Computed values

According to DFT (r2SCAN), pseudowollastonite-type BaGeO3 (space group C2/c) has a first moment of the normalized barium partial phonon density of states of 101 cm-1, a first moment of the normalized germanium partial phonon density of states of 293 cm-1 and a first moment of the normalized oxygen partial phonon density of states of 420 cm-1.
At the DFT (r2SCAN) level, Sr3MgIrO6 (space group R-3c) shows a phonon band centre of 295 cm-1, a ΘD from the first moment of the phonon DOS of 567 K, a width of the largest phonon bandgap of 47 cm-1, a phonon zero-point energy EZP of 54.9 meV atom⁻¹ and a specific heat capacity at constant volume cV (T = 298 K) of 0.394 J g⁻¹ K⁻¹.
At the r²SCAN+rVV10 level, BaMgSe2 (space group Pnma, no. 62) shows a first moment of the normalized barium partial phonon density of states of 88 cm-1, a first moment of the normalized magnesium partial phonon density of states of 210 cm-1 and a first moment of the normalized selenium partial phonon density of states of 124 cm-1.
At the DFT (r2SCAN) level, Pt2Mo-type Ni2V (space group Immm, no. 71) shows a first moment of the normalized vanadium partial phonon density of states of 227 cm-1 and a first moment of the normalized nickel partial phonon density of states of 206 cm-1.
At the DFT (r2SCAN) level, PtVO4 (space group I41md) shows a first moment of the normalized platinum partial phonon density of states of 208 cm-1, a first moment of the normalized vanadium partial phonon density of states of 292 cm-1 and a first moment of the normalized oxygen partial phonon density of states of 499 cm-1.
At the DFT (r2SCAN) level, GaLa3NiS7 (space group P63, no. 173) shows a first moment of the normalized lanthanum partial phonon density of states of 106 cm-1, a first moment of the normalized nickel partial phonon density of states of 141 cm-1, a first moment of the normalized gallium partial phonon density of states of 187 cm-1 and a first moment of the normalized sulfur partial phonon density of states of 228 cm-1.
According to DFT (r2SCAN), CsMg2Pb2Rb3 (space group Pm, no. 6) has a first moment of the normalized cesium partial phonon density of states of 46 cm-1, a first moment of the normalized rubidium partial phonon density of states of 53 cm-1, a first moment of the normalized magnesium partial phonon density of states of 169 cm-1 and a first moment of the normalized lead partial phonon density of states of 52 cm-1.
At the DFT (r2SCAN) level, Pd21Ge8 (space group I41/a) shows a first moment of the normalized palladium partial phonon density of states of 129 cm-1 and a first moment of the normalized germanium partial phonon density of states of 164 cm-1.
At the DFT (r2SCAN) level, Cu3Ti-type Cu3Sn shows a first moment of the normalized copper partial phonon density of states of 134 cm-1 and a first moment of the normalized tin partial phonon density of states of 128 cm-1.
At the r²SCAN+U level, InNiO6Te (space group P42nm, no. 102) shows a phonon band centre of 375 cm-1, a ΘD from the first moment of the phonon DOS of 720 K, a width of the largest phonon bandgap of 49 cm-1, a phonon zero-point energy EZP of 69.8 meV atom⁻¹ and a specific heat capacity at constant volume cV (T = 298 K) of 0.423 J g⁻¹ K⁻¹.
According to DFT (r2SCAN), Pt2S3Tl (space group P-3m1, no. 164) has a first moment of the normalized thallium partial phonon density of states of 46 cm-1, a first moment of the normalized platinum partial phonon density of states of 126 cm-1 and a first moment of the normalized sulfur partial phonon density of states of 295 cm-1.
According to DFT (r2SCAN), C3Hf2Ti (space group P-3m1, no. 164) has a first moment of the normalized hafnium partial phonon density of states of 165 cm-1, a first moment of the normalized titanium partial phonon density of states of 273 cm-1 and a first moment of the normalized carbon partial phonon density of states of 568 cm-1.